Calculated properties

the gas-phase dissociative electron attachment e⁻ + MoF5 → MoF4⁻ + F by PBE0-D3(BJ)//ωB97X-D3(BJ) (remark: not checked against measurements) -> 0 K thermochemical threshold energy 1.60 eV
formation of CuBr⁺, CuBr and 2 outgoing electrons by electron impact on gas-phase [CuBr]2 by B2GP-PLYP-D3(BJ)//ωB97X-D3(BJ) (remark: not checked against measurements) -> 0 K thermochemical threshold energy 11.91 eV
MoCl + H⁺ + 2e⁻ channel in the electron ionization of gas-phase MoHCl by PBE0-D3(BJ)//ωB97X-D3(BJ) (remark: not checked against measurements) -> 0 K thermochemical threshold energy 16.00 eV
gas-phase dissociative ionization e⁻ + Ga(vinyl) → Ga⁺ + C2H3 + 2 e⁻ by CCSD(T)//ωB97X-D3(BJ) (remark: not checked against measurements) -> 0 K thermochemical threshold energy 9.02 eV
the gas-phase dissociative ionization e⁻ + CH3CF=CH2 → CH3CCH2 + F⁺ + 2 e⁻, parent molecule: 2-fluoropropene by CCSD(T)//ωB97X-D3(BJ) -> 0 K thermochemical threshold energy 22.63 eV
SiHBrI + Br⁺ + 2e⁻ channel in the electron ionization of gas-phase SiHBr$_{2}$I by r²SCAN-D4//ωB97X-D3(BJ) (remark: not checked against measurements) -> 0 K thermochemical threshold energy 15.53 eV
gas-phase dissociative electron attachment e⁻ + AlMe(OEt) → AlMe + OEt⁻ by CCSD(T)//ωB97X-D3(BJ) (remark: not checked against measurements) -> 0 K thermochemical threshold energy 1.71 eV
the gas-phase dissociative ionization e⁻ + MoH2F → MoH2⁺ (rearranged) + F + 2 e⁻ by PBE0-D3(BJ)//ωB97X-D3(BJ) (remark: not checked against measurements) -> 0 K thermochemical threshold energy 12.17 eV
gas-phase dissociative ionization e⁻ + Me2S2 → CH3SSCH2 + H⁺ + 2 e⁻, parent molecule: dimethyl disulfide by CCSD(T)//ωB97X-D3(BJ) (remark: not checked against measurements) -> 0 K thermochemical threshold energy 17.65 eV
the gas-phase ion-pair formation e⁻ + PdI → Pd⁺ + I⁻ + e⁻ by CCSD(T)//ωB97X-D3(BJ) (remark: not checked against measurements) -> 0 K thermochemical threshold energy 7.33 eV
gas-phase electron-impact dissociative ionization e + SiH(NH$_{2}$)$_{3}$ → SiH(NH$_{2}$)$_{2}$⁺ + NH$_{2}$ + 2e by B2GP-PLYP-D3(BJ)//ωB97X-D3(BJ) (remark: not checked against measurements) -> 0 K thermochemical threshold energy 10.48 eV
electron-induced heterolytic cleavage CoCl(CO) → Co(CO)⁺ + Cl⁻ in the gas phase by B2GP-PLYP-D3(BJ)//ωB97X-D3(BJ) (remark: not checked against measurements) -> 0 K thermochemical threshold energy 8.04 eV
the gas-phase dissociative ionization e⁻ + ClO3F → ClO3 + F⁺ + 2 e⁻ by CCSD(T)//ωB97X-D3(BJ) (remark: not checked against measurements) -> 0 K thermochemical threshold energy 20.04 eV
gas-phase dissociative electron attachment e⁻ + ZrCpCl2 → ZrCl2 + Cp⁻ by PBE0-D3(BJ)//ωB97X-D3(BJ) (remark: not checked against measurements) -> 0 K thermochemical threshold energy 2.97 eV
the gas-phase dissociative ionization e⁻ + WF2(OH) → WF(OH)⁺ + F + 2 e⁻ by r²SCAN-D4//ωB97X-D3(BJ) (remark: not checked against measurements; a ground state's spin is unsure) -> 0 K thermochemical threshold energy 13.05 eV
H-loss channel forming TeBr⁻ in DEA to gaseous TeHBr by CCSD(T)//ωB97X-D3(BJ) (remark: not checked against measurements) -> 0 K thermochemical threshold energy 0.20 eV
the gas-phase ion-pair formation e⁻ + Hf(vinyl)(OMe)3 → Hf(OMe)3⁺ + C2H3⁻ + e⁻ by PBE0-D3(BJ)//ωB97X-D3(BJ) (remark: not checked against measurements) -> 0 K thermochemical threshold energy 9.06 eV
the gas-phase dissociative ionization e⁻ + Nb(NtBu)H3 → NbH3⁺ + NtBu + 2 e⁻ by CCSD(T)//ωB97X-D3(BJ) (remark: not checked against measurements; some of this molecule's thresholds have a large triples correction) -> 0 K thermochemical threshold energy 14.33 eV
O⁻ + Cr(O)H$_{2}$⁺ (rearranged) ion-pair channel of gas-phase CrO$_{2}$H$_{2}$ under electron impact by PBE0-D3(BJ)//ωB97X-D3(BJ) (remark: not checked against measurements; the double hybrid and the other functionals disagree) -> 0 K thermochemical threshold energy 11.11 eV
gas-phase dissociative ionization e⁻ + Si(NMe2)3(OMe) → Si(NMe2)2(OMe) + NMe2⁺ + 2 e⁻ by B2GP-PLYP-D3(BJ)//ωB97X-D3(BJ) (remark: not checked against measurements; a ground state's spin is unsure; the ion is taken intact, though it has a lower isomer) -> 0 K thermochemical threshold energy 13.08 eV
gas-phase dissociative electron attachment e⁻ + AlHEt2 → AlEt2⁻ + H by B2GP-PLYP-D3(BJ)//ωB97X-D3(BJ) (remark: not checked against measurements) -> 0 K thermochemical threshold energy 2.61 eV
F-loss channel forming WF$_{4}$Cl⁻ in DEA to gaseous WF$_{5}$Cl by PBE0-D3(BJ)//ωB97X-D3(BJ) (remark: not checked against measurements) -> 0 K thermochemical threshold energy 2.10 eV
the gas-phase dissociative electron attachment e⁻ + RuFCl → RuF + Cl⁻ by B2GP-PLYP-D3(BJ)//ωB97X-D3(BJ) (remark: not checked against measurements) -> 0 K thermochemical threshold energy 0.73 eV
gas-phase dissociative electron attachment e⁻ + HfEtCl → HfEt⁻ + Cl by B2GP-PLYP-D3(BJ)//ωB97X-D3(BJ) (remark: not checked against measurements; the spin-orbit correction may lower a closed shell slightly too much) -> 0 K thermochemical threshold energy 5.30 eV